Relaxed structures from a DFT study of the gas-phase addition WO2Cl2 + SiCl(CH3)3 → WO(Si(CH3)3(O))Cl3

They can include metastable forms and fragments. Learned potentials proposed many of the starting structures.

A free molecule (3 C, 3 Cl, 9 H, 2 O, 1 Si and 1 W atoms, singlet), relaxed in ωB97X-D3(BJ):
19
pbc="F F F"
W -0.824 -1.502 1.885
C 0.169 2.3 -0.043
H 0.851 2.81 -0.743
H 0.58 2.4 0.973
H -0.803 2.816 -0.075
Si -0.014 0.513 -0.499
C 1.595 -0.416 -0.369
H 1.464 -1.49 -0.576
H 2.054 -0.299 0.626
H 2.312 -0.024 -1.109
C -0.851 0.239 -2.13
H -0.231 0.627 -2.955
H -1.02 -0.835 -2.302
H -1.825 0.751 -2.163
O -1.056 -0.157 0.67
Cl 0.385 -0.007 3.178
Cl -1.095 -3.005 0.144
Cl 0.576 -3.097 2.777
O -2.267 -1.622 2.71

The reactants' complex (3 C, 3 Cl, 9 H, 2 O, 1 Si and 1 W atoms, singlet), relaxed in ωB97X-D3(BJ):
19
pbc="F F F"
W -2.167 -1.167 2.101
Cl -2.037 -2.873 0.61
Cl -1.003 -1.186 4.049
O -3.751 -1.322 2.653
O -2.139 0.342 1.333
C -0.597 -0.306 -1.621
H -0.524 0.274 -2.556
H -0.504 -1.373 -1.871
H -1.591 -0.131 -1.186
Si 0.752 0.233 -0.469
C 2.438 -0.06 -1.194
H 2.578 0.573 -2.087
H 2.564 -1.111 -1.496
H 3.23 0.189 -0.471
C 0.545 1.966 0.152
H 0.6 2.673 -0.692
H 1.339 2.224 0.869
H -0.43 2.087 0.646
Cl 0.696 -1.032 1.229
